[HISS] F interstitial in amorphous Ga-Zn-O (Ga:Zn = 1:2), site occupied as fluoride at defect charge -1, Zn cations 2.03, 2.04 and 2.20 Å from F, electron chemical potential at the CBM, ½F2 reference state (remark: a learned potential made the glass; not checked against measurements; one site in one model): E_form, charge state -1 = -4.45 eV
[RPBE//rev-vdW-DF2] IrF2 adsorbate on Ir(211) (remark: the same calculation in rev-vdW-DF2 missed its lab check; some starts fell apart, so it may be short-lived): E_form (ref. Ir(s), HF(g), H2(g)) = 0.63 eV
[rev-vdW-DF2] surface-bound CHCHCCH on aluminum-terminated θ-CuAl2(001) (remark: this method missed its lab check): energy of formation from CH4(g) and H2(g) = 4.82 eV
[RPBE//rev-vdW-DF2] CH3C(CH2)(CH3)N on Cl/Mo(110) at an Cl precoverage of 7.1 atoms/nm², cell cross-section 1.12 nm^2 (remark: the same calculation in rev-vdW-DF2 missed its lab check on clean surfaces; the layer rearranges into a higher form than its reference, and a lower one may exist): formation energy E_f with respect to gaseous CH4, NH3 and H2 = 5.21 eV, change in adsorption energy relative to the clean surface (positive = weaker binding) = 2.13 eV